Simulation summary

| Compound | Space group | Case | Functional | Remark | Result |
|---|---|---|---|---|---|
| clean 2×1-reconstructed Si₀.₇₅Ge₀.₂₅(001) surface | - | band of the antisymmetric As-H stretch of AsH2 bonded to Si (one mode per cell) at the reacting site after the step AsH3(g) → AsH2* + H* (at the two atoms of one dimer (bare Si and bare Si)), A_cell = 2.4 nm² | r²SCAN+rVV10 | the product may have lower forms | harmonic frequency 2147 1/cm; band position with Morse anharmonic correction 2066 1/cm; harmonic wavenumber after deuteration (H → D) 1529 1/cm |
| β-Si₃N₄(0001) with 6.0 NH₂/nm² and 6.0 NH/nm² | - | band of the bend of CH bonded to two C and Ru (mixed with the C-C stretch of CH bonded to two C and Ru; the 2nd highest in wavenumber of 4 such; 2 modes per cell) at the reacting site after the step N-H* + RuCp2 → N-Ru(C5H5)* + CpH, A_cell = 1.5 nm² | PBEsol | such values missed their lab check in r2SCAN+rVV10; the product may have lower forms | intensity-weighted band center in the harmonic approximation 1024 1/cm |
| GaN | - | B_{Ga}-Liᵢ complex, charge +1, Cs symmetry, local vibrational mode: the 3rd highest of 9, in a phonon gap | r²SCAN | its lab check passed, but had no case like this | harmonic vibrational frequency 516 1/cm; harmonic vibrational wavenumber after ⁷Li → ⁶Li substitution of the defect Li atom 517 1/cm; harmonic vibrational frequency with the defect's ¹¹B replaced by ¹⁰B 519 1/cm |
| α-cristobalite SiO2(101) with 4.9 single silanols per nm² | - | band of the Si-O stretch of O bonded to Hf and Si (mixed with the Hf-O stretch of O bonded to Hf and Si; one mode per cell) at the reacting site after the step O-Hf(OMe)3* + H2O → O-Hf(OH)(OMe)2* + MeOH (earlier: Hf(OMe)4 monomer binds at O-H and loses OMe as MeOH), 1.6 nm² cell | r²SCAN+rVV10 | such values missed their lab check in r2SCAN+rVV10; the product may have lower forms | harmonic frequency 1042 1/cm; harmonic wavenumber after deuteration (H → D) 1040 1/cm |
| amorphous InGaZnO₄ with 6.9 OH/nm² | - | band of the umbrella of CH3 bonded to Si (3 modes per cell) at the reacting site after the step O-H* + SiMe3(NMe2) → O-SiMe3* + HNMe2, A_cell = 1.2 nm² | r²SCAN+rVV10 | such values missed their lab check in r2SCAN+rVV10; one small patch, and a learned potential made the glass; the product may have lower forms | intensity-weighted band center in the harmonic approximation 1256 1/cm; harmonic wavenumber after deuteration (H → D) 997 1/cm |
| Ir(111) surface with a (2×2) overlayer of O in fcc hollows at 0.25 ML coverage | - | band of the skeletal bend at CH bonded to two C and Ir (the 3rd highest in wavenumber of 4 such; one mode per cell) at the reacting site after the step RuCp2 → Ru(C5H5)* + C5H5*, A_cell = 1.0 nm² | rev-vdW-DF2 | such values missed their lab check in r2SCAN+rVV10; the product may have lower forms | harmonic frequency 587 1/cm |
| bare Ru(0001) | - | band of the symmetric Si-C stretch of CH3 bonded to Ru and Si (one mode per cell) at the reacting site before the step Cl* + SiMe3* → SiMe3Cl (earlier: SiMe3Cl dissociates at its bond to Cl), 1.0 nm² cell | r²SCAN+rVV10 | such values missed their lab check in r2SCAN+rVV10 | harmonic frequency 577 1/cm; harmonic wavenumber after deuteration (H → D) 539 1/cm |
| amorphous HfO₂ with 6.7 OH/nm² | - | band of the bend of OH bonded to two Hf (mixed with the symmetric Hf-O stretch of OH bonded to two Hf; the 5th highest in wavenumber of 5 such; 2 modes per cell) at the reacting site before the step O-H* + MoO2Cl2 → O-MoO2Cl* + HCl, A_cell = 1.2 nm² | r²SCAN+rVV10 | such values missed their lab check in r2SCAN+rVV10; one small patch, and a learned potential made the glass; less sure, as it couples to atoms that were held | intensity-weighted band center in the harmonic approximation 455 1/cm; harmonic wavenumber after deuteration (H → D) 338 1/cm |
| (101̄0) face of AlN whose topmost Al atoms each carry one OH and whose topmost N atoms each carry one H | - | band of the bend of OH bonded to Al (the lower in wavenumber of 2 such; one mode per cell) at the reacting site after the step O-H* + MoO2Cl2 → O-MoO2Cl* + HCl, A_cell = 0.9 nm² | rev-vdW-DF2 | the product may have lower forms | harmonic frequency 675 1/cm |
| Si(110) covered with hydrogen except at the reacting site | - | band of the Si-H stretch of SiH bonded to Ge and two Si (one mode per cell) at the reacting site after the step GeH4(g) → GeH3* + H* (at two bonded surface atoms (bare Ge and bare Ge)), A_cell = 1.3 nm² | PBEsol | the product may have lower forms | harmonic frequency 2083 1/cm |
| 2H-WS₂ | P6₃/mmc | C_{S}-C_{S} complex, 2H polytype, at the measured lattice, charge 0, D3h symmetry, local vibrational mode: the 2nd highest of 5, shared by the defect's C and C | HSE06 | - | harmonic vibrational frequency 715 1/cm |
| ZrSiO4 | I41/amd | P on Si's site next to P on Si's site, charge 0, Cs symmetry, local vibrational mode: the only one | RPBE at r²SCAN's lattice | its lab check passed, but had no case like this; the structure may be metastable in r2SCAN; may lie within the host's longitudinal optical band | harmonic vibrational frequency 1107 1/cm |
| 2H-WSe₂ | - | P_{Se}-V_{Se} complex, 2H polytype, at the measured lattice, charge -1, C1 symmetry, local vibrational mode: the 2nd highest of 3 | RPBE | - | harmonic vibrational frequency 342 1/cm |
| zinc-blende ZnSe | F-43m | Al on Zn's site next to a vacancy of Zn, charge -1, Cs symmetry, local vibrational mode: the highest of 3, mainly a stretch of Se-Al | PBEsol at r²SCAN's lattice | - | harmonic frequency calculated in the 64-atom host supercell with one k-point 369 1/cm |
| diamond-cubic Ge | Fd-3m | Sn on Ge's site next to interstitial H, at the measured lattice, charge -1, C3v symmetry, local vibrational mode: the 2nd highest of 2, a bend or wag of H across its bond to Ge, 2-fold degenerate | PBEsol | the cell may be too small | harmonic frequency calculated in the 64-atom host supercell with one k-point 691 1/cm |
| hydroxylated (0001) surface of α-Al₂O₃ at a bridging OH coverage of 15.3 nm⁻² | - | band of the bend of CH bonded to two C and Ru (the 4th highest in wavenumber of 5 such; 2 modes per cell) at the reacting site after the step O-H* + Ru(EtCp)2 → O-Ru(EtCp)* + EtCpH, A_cell = 1.4 nm² | PBEsol | such values missed their lab check in r2SCAN+rVV10; the product may have lower forms | intensity-weighted band center in the harmonic approximation 871 1/cm |
| bare Mo(110) | - | band of the umbrella of CH3 bonded to C (the higher in wavenumber of 2 such; 2 modes per cell) at the reacting site after the step Ru(dmbd)(CO)3 → Ru(dmbd)(CO)2* + CO* (dmbd = 2,3-dimethylbutadiene), 1.1 nm² cell | PBEsol | such values missed their lab check in r2SCAN+rVV10; the product may have lower forms | intensity-weighted band center in the harmonic approximation 1341 1/cm |
| bixbyite In₂O₃ | Ia3̄ | N_{O}-Zn_{In} complex, charge +2, C1 symmetry, local vibrational mode: the only one, mainly a stretch of O-N | RPBE at r²SCAN's lattice | its lab check passed, but had no case like this | harmonic vibrational frequency 1343 1/cm |
| bixbyite Y₂O₃ | - | N_{O}-V_{Y} complex, charge +1, C1 symmetry, local vibrational mode: the 3rd highest of 3 found about its light atoms | r²SCAN | its lab check passed, but had no case like this; the defect has a further local mode, which wasn't calculated; may lie within the host's longitudinal optical band | harmonic vibrational frequency 638 1/cm; harmonic vibrational frequency with the defect's ¹⁴N replaced by ¹⁵N 635 1/cm |
| c-BN | - | C_{B}-Mg_{B} complex, charge -2, C1 symmetry, local vibrational mode: the only one | RPBE at r²SCAN's lattice | may lie within the host's longitudinal optical band | harmonic vibrational frequency 1342 1/cm |
| hydroxylated (001) surface of monoclinic ZrO₂ with 7.5 bridging OH groups per nm² | - | band of the antisymmetric Si-C stretch of CH3 bonded to Si (mixed with the rock of CH3 bonded to Si; one mode per cell) at the reacting site after the step O-H* + SiMe3(NMe2) → O-SiMe3* + HNMe2, A_cell = 1.1 nm² | rev-vdW-DF2 | such values missed their lab check in r2SCAN+rVV10; the product may have lower forms | harmonic frequency 668 1/cm |